Calculated properties

rev-vdW-DF2 gives HCOOH* → CHOH* + O* on Ru(101̄5) precovered with 5.9 C₂H₅/nm² (1.35 nm² cell) (remark: this method missed its lab check on clean surfaces' barriers; the layer rearranges into a higher form than its reference, and a lower one may exist; the layer has a lower arrangement that the search missed; the search may have missed a lower arrangement of the layer) an activation barrier from the adsorbed reactant of 1.03 eV.
DD-PBE0 on HSE06 geometries predicts that C on O's site next to La on Hf's site in monoclinic HfO2 (P21/c) (charge 0, spin 1/2, on the O site with 4 Hf at a mean 2.20 Å, about C1 symmetry) has a net spin on all the C atoms of 0.59 electrons, a net spin on all the Hf atoms of 0.08 electrons, a net spin on all the La atoms of 0.03 electrons and a net spin on all the O atoms of 0.30 electrons.
r2SCAN+rVV10 gives the reaction O-H* + SnMe(NMe2)3 → O-SnMe(NMe2)2* + HNMe2 (first ligand exchange) on hydroxylated α-cristobalite SiO₂(101) (single silanols, 4.9 OH/nm²) (1.63 nm² cell) a H-N distance at the transition state (a bond that the reaction forms) of 1.47 Å, a Sn-O distance at the transition state (a bond that the reaction forms) of 2.59 Å, a O-H distance at the transition state (a bond that the reaction breaks) of 1.08 Å and a Sn-N distance at the transition state (a bond that the reaction breaks) of 2.14 Å.
r²SCAN gives monoclinic Hf₀.₅Zr₀.₅O₂ of space group P21/c doped with Y at a 6.25% cation-site fraction and Cl at a 3.12% anion-site fraction (stress-free, one quasi-random Hf15Zr15Y2O62Cl2 cell) a mean static permittivity (at fixed strain) of 19.3, a lowest principal static permittivity (at fixed strain) of 16.3, a middle principal static permittivity (at fixed strain) of 20.4 and a highest principal static permittivity (at fixed strain) of 21.3.
CCSD(T) with measured sublimation enthalpies gives the reaction Pt(CH3)3Cp(g) + 8 H2O(g) → Pt(s) + 8 CO(g) + 15 H2(g) a reaction enthalpy at 298 K of 8.47 eV.
r2SCAN ΔSCF on r2SCAN+rVV10 geometries predicts that a C atom (bonded to 3 H and N; one of 4 alike) of intact adsorbed SiMe2(NMe2)2 on clean In₂O₃(111) (bixbyite, space group Ia-3) (coverage 0.56 per nm²) (remark: its lab check passed, but had no case like this) has a core-level C 1s binding energy (from the vacuum level of the adsorbate-free surface, calibrated to one measured line) of 291.54 eV.
LAK on r2SCAN geometries predicts that an O atom (bonded to 2 In and 1 Ga at 1.89 to 2.10 Å) in a-InGaZnO (In:Ga:Zn = 3:2:1) (defect-free, quenched sample 7) (remark: such values missed their lab check; a learned potential made the glass) has a quadrupole coupling C_Q of ¹⁷O of 3.38 MHz.
rev-vdW-DF2 predicts that atomic Al adsorbed on Al/Rh-terminated RhAl(110) precovered with 8.9 O per nm² (1.01 nm² cell) (remark: the surface itself rearranges; may include a further rebuilding of the surface) has a net Bader charge on the adsorbate of 2.42 e, a work function change on adsorption of -0.27 eV and a highest harmonic wavenumber of the adsorbate of 666 cm-1.
optB88-vdW//rev-vdW-DF2 predicts that the reaction Cu(hfac)(vtms)(g) + 1/2 N2H4(g) → Cu(s) + Hhfac(g) + vtms(g) + 1/2 NHNH(g) (Hhfac: hexafluoroacetylacetone (enol), hfac: hexafluoroacetylacetonate, vtms: vinyltrimethylsilane, SiC5H12) (remark: this method missed its lab check, putting depositions too far uphill) has an electronic reaction energy of 0.72 eV, a reaction free energy with each gas at 1 bar (200 °C) of -0.24 eV, a reaction free energy with each gas at 1 bar (300 °C) of -0.42 eV and a reaction free energy with each gas at 1 bar (400 °C) of -0.60 eV.
HSE predicts that interstitial copper near the interface between amorphous Al₂O₃ and the underlying amorphous InGaZnO₄ (1.2 Å into the amorphous InGaZnO4 from interface 1, bonded to 4 O at charge +3, bonded to 3 O at charge +1, Fermi level at the VBM of amorphous InGaZnO4, against fcc Cu) (remark: one site in one model; a hybrid's energy for a metal is a doubtful reference; not checked against measurements) has a formation energy (charge +2) of -3.89 eV and a formation energy (charge +1) of -1.85 eV.
LAK ΔSCF on r2SCAN geometries predicts that an O atom (of a hydroxyl; neighbours Zn at 2.05 Å (which has 5 O), Zn at 2.06 Å (5 O), In at 2.21 Å (6 O); H at 0.985 Å; 0.98 Å from the defect) at interstitial H (charge -1; as a hydroxyl; nearest metals In at 2.3 Å, In at 2.5 Å, Zn at 2.5 Å, Zn at 2.6 Å and Zn at 2.7 Å) in a-InGaZnO (In:Ga:Zn = 2:1:3) (remark: a learned potential made the glass; metals trap two of the electrons, and in HSE06 such forms are almost never as stable as charge +1; without the cell's charged background, about 0.2 eV higher per unit of positive charge) has a core-level O 1s binding-energy shift (relative to its element's mean in the defect-free film) of 0.75 eV.
rev-vdW-DF2 predicts that HCO* on Rh(111) at an EtCp precoverage of 1.9 nm⁻² (1.57 nm² cell) has a shortest bond from adsorbate C to surface Rh of 2.06 Å, a shortest bond from adsorbate O to surface Rh of 2.12 Å, a C-H bond length within the adsorbate of 1.11 Å and a C-O bond length within the adsorbate of 1.30 Å.
r2SCAN+rVV10 gives Pca2₁ HfO₂ with 12.5% La on cation sites, compensated by vacancies on 3.12% of O sites (clamped to the polar phase's (111) plane at 0% biaxial strain, in its own lowest orientation, one quasi-random Hf28La4O62 cell) (remark: not checked against measurements) an energy relative to the polar Pca21 film of 0.0 meV per formula unit.
r2SCAN+rVV10 + harmonic transition-state theory on rescaled r2SCAN geometries and vibrations gives Cl migration by the interstitial mechanism in Mo3Si (Pm-3n) (under 1 bar each of HCl and H2, as if the solution stayed dilute and no compound formed) (remark: not checked against measurements; one hop wasn't confirmed by a DFT saddle, so a barrier may be higher) a log10 of the permeability in atoms/(m s) (100 °C) of -101.7, a log10 of the permeability in atoms/(m s) (400 °C) of -48.8 and a log10 of the permeability in atoms/(m s) (800 °C) of -24.3.
DD-RSH-CAM predicts that Bi on Se's site in GeAsSe (Pnna) (remark: this method missed its lab check on levels) has a zero phonon line (hole capture at charge -1) of 1.57 eV, a relaxation energy (hole capture at charge -1) of 0.15 eV, a mean phonon energy (hole capture at charge -1) of 23 meV, a lower bound on the Huang Rhys factor (hole capture at charge -1) of 6.3, a classical barrier to nonradiative capture (hole capture at charge -1) of 3.50 eV and an emission peak if radiative (hole capture at charge -1) of 1.43 eV.
RPBE on rescaled r2SCAN geometries gives migration of the chlorine interstitial in WSi₂ (I4/mmm, no. 139) (remark: not checked against measurements) a migration barrier for diffusion in three dimensions (without zero-point energy) of 1.82 eV and a migration barrier for diffusion in three dimensions (with zero-point energy from r2SCAN) of 1.80 eV.
r2SCAN+rVV10 with HSE06 band edges gives the Be(Mo) defect in 2H-MoTe₂ (remark: a further charge may be stable) a highest stable charge of 1 e and a lowest stable charge of -2 e.
r2SCAN+rVV10 predicts that the etch step (*Si)(*SiH)2Si(OCH3) + H2O(g) → (*Si)(*SiH)Si(OCH3)(OH) + *SiH2 (H2O breaking the Si-Si chain bond) on (110)-oriented silicon in which every top surface atom carries one H atom (1.25 nm² cell) (remark: this method missed its lab check on barriers) has an activation barrier (from the adsorbed state) of 2.06 eV, a transition-state energy (relative to the separated reactants) of 1.82 eV, a reverse barrier of 1.56 eV and an overall barrier (largest rise from any state to a later one) of 2.06 eV.
r2SCAN+rVV10//rev-vdW-DF2 gives the reaction SiH2I2* → SiH2I* + I* on Si-terminated CoSi2(111) precovered with 0.7 iPr-dad per nm² (1.49 nm² cell, iPr-dad: 1,4-diisopropyl-1,4-diazabutadiene) (remark: not checked against measurements) a reaction energy (each species adsorbed separately) of -1.77 eV.
HSE06 on r2SCAN geometries predicts that an O atom (bonded to 4 In; 3.81 Å from the defect) at an O vacancy (charge +2; the missing O was bonded to 1 In, 2 Ga and 1 Zn; nearest metals Zn at 2.2 Å, Ga at 2.3 Å, Ga at 2.4 Å, In at 2.5 Å and Zn at 3.4 Å) in amorphous In-Ga-Zn oxide (In:Ga:Zn = 3:1:2) (remark: such values missed their lab check; a learned potential made the glass) has a quadrupole coupling C_Q of ¹⁷O of -2.31 MHz.
DD-PBE0 on HSE06 geometries predicts that the Al(Hf)-N(O) complex in ordered Hf₀.₅Zr₀.₅O₂ (Pc, no. 7) (polar orthorhombic phase, Hf and Zr in alternate (001) planes, charge +1, spin 1/2, on the O site with 2 Hf and 1 Zr at a mean 2.11 Å, about C1 symmetry, nucleus: Hf with 7 O at 2.08 to 2.29 Å, 3.13 Å from the atom with the most spin) has a net spin on the atom (in its Voronoi cell) of 0.008 electrons.
r2SCAN+rVV10 predicts that substitutional Al on the Zr site with a paired O vacancy at the 180° domain boundary on the (010) plane in polar Pca2₁ ZrO₂ (with the tetragonal pattern kept and the polar layers in register, charge +1, defect at (0, 0, 0) and (0.25, -0.25, -0.25) of the non-polar parent's cell, 3-fold O site, one defect per 54 Å² of wall) (remark: not checked against measurements; the wall slides freely from some places; uncorrected for its images' field, which can attract the wall) has a binding energy to the wall (positive if they attract) of 0.250 eV.
GGA-PBEsol predicts that migration of the sulfur interstitial in ZnO (path: the lowest for long-range travel, charge 0) (remark: not checked against measurements) has a migration barrier of 0.64 eV.
r2SCAN+rVV10 with HSE06 band edges predicts that Ca on Cd's site in wurtzite CdS (P63mc) (with the pure elements as reservoirs) (remark: not checked against measurements) has a formation energy with Fermi level in mid gap of -2.55 eV and a most stable charge with Fermi level in mid gap of 0.00 e.
ωB97M-V/C-PCM//B3LYP-D4 gives S(O)₂(OH)(OOH) + GeH(OH)₂(SiH₃) → H₂SO₄ + GeH(OH)₂(OSiH₃) (in water) (undissociated molecules at 1 mol/L in pure water, no explicit solvent) (remark: checked against only a few measurements) a Gibbs energy of reaction at 25 °C of -475.2 kJ/mol.
r2SCAN+rVV10 gives the etch step (*N)3SiF + HF(g) → (*N)2SiF2 + *NH (HF breaking the Si-N back bond) on (101̄0) surface of β-Si₃N₄ terminated by NH₂ (4.5 nm⁻²) and NH (4.5 nm⁻²) (1.32 nm² cell) (remark: not checked against measurements) an adsorption energy before reaction (negative if bound) of -0.95 eV, a reaction energy (from the separated reactants to the product) of -0.49 eV and a reaction energy (from the separated reactants to the product, at the best site found) of -0.69 eV.
binary-encounter-Bethe (BEB) theory on Hartree-Fock orbitals with an ωB97M-V threshold predicts that gaseous ZnEt(OSiMe3) (name: ethyl(trimethylsiloxo)zinc) (remark: not checked against measurements) has a total electron-impact ionization cross section at 10 eV of 0.0600 Å².
r²SCAN gives the Niᵢ defect in ordered Mg₀.₂₅Zn₀.₇₅Se (P4̄3m, no. 215) (an ordered alloy) (remark: a lower state may be missing) a unpaired electrons (charge +2) of 2, a unpaired electrons (charge +1) of 1, a unpaired electrons (charge 0) of 0.0, a local moment on the Ni atom (charge +2, in its PAW sphere) of 1.35 μB and a local moment on the Ni atom (charge +1, in its PAW sphere) of 0.79 μB.
HSE predicts that Zn on Ga's site next to Zn on Ga's site in wurtzite GaN (P63mc) (charge -1, spin 1/2, about Cs symmetry, nucleus: N with 3 Ga at 1.92 to 1.93 Å and 1 Zn at 2.02 Å, 3.21 Å from the atom with the most spin, mean of 2 alike) has a principal ¹⁴N hyperfine value (smallest in size) of 3.72 MHz, a principal ¹⁴N hyperfine value (middle in size) of 3.74 MHz, a principal ¹⁴N hyperfine value (largest in size) of 19.5 MHz and a core-polarization part of the isotropic ¹⁴N hyperfine coupling of -5.29 MHz.
r2SCAN on r2SCAN+rVV10 geometries gives reacted H2O (split into OH (on Si) and H (on C)) on bare 4H-SiC(112̄0) (coverage 0.93 per nm²) (remark: other products may be lower) a shift of the vacuum level by the adsorbate (relative to the adsorbate-free surface) of 0.03 eV.
LAK + Landauer transport predicts that carbon at a Σ5 (001) twist grain boundary in face-centered cubic iridium (interstitial, 1.35 solute atoms per nm²) (remark: the same calculation in r2SCAN missed its lab check on pure metals' clean boundaries; may not be converged) has a specific resistance added to the clean boundary's of 0.004 fΩ m², a specific resistance of 0.627 fΩ m², a mean electron reflection probability of 55.5 % and a Landauer conductance per area of 0.8854 ×10¹⁵ S/m².
HSE predicts that an O vacancy with added 2 H near the interface of amorphous Hf0.5Zr0.5O2 on amorphous SiO2 (1.2 Å into the amorphous Hf0.5Zr0.5O2 from interface 1) (remark: one site in one model; not checked against measurements) has a binding energy (positive if bound) relative to 2 free H atoms (Fermi level at the CBM of amorphous Hf0.5Zr0.5O2) of 2.14 eV.